Crystal & System & Method & Shortest Mg-C distance (center to ligand) [Å] & Longest Mg-C distance (center to ligand) [Å] \\
\hline
gaseous Mg(EtCp)⁺ & singlet, cation of: (ethylcyclopentadienyl)magnesium & ωB97X-D3(BJ) & 2.191 & 2.244 \\